## triclinic LiMn(PO4)F (space group No. 2)
r2SCAN+U results
total magnetic moment per atom: 0.00 μB per atom

## triclinic Cd8Zn3RhTe12 (space group No. 1)
r2SCAN+rVV10 results
E_form: -0.43 eV/atom

## rhombohedral In2TeSe2 (space group No. 166)
r2SCAN results
shear modulus of elasticity: 16 GPa
Young modulus: 39 GPa

## triclinic Tc3Fe9Co (001) surface (space group No. 1)
r2SCAN results
surface energy γ: 2.73 J m⁻²